DFT results

LaEuVPO8 (space group I-4m2) | PBEsol | calculated VBM–CBM gap 0.00 eV
C54-TiSi2, Mo atom occupying a Ti lattice site, 1 out of 12 | PBEsol | energy of substitution 0.17 eV
Cu2Al3 (space group P-3m1), Sn substituting for Al (11-fold site), 5.56% Sn | RPBE | N(E) within ~0.4 eV of E_F 0.316 states/eV per atom
ZnCa3F8 (space group Pm-3m) | PBE+D3(BJ) (remark: doubtful: it includes the strain energy of another functional's geometry) | mixing energy relative to CaF2 and ZnF2 in the Fm-3m structure 24.25 meV/atom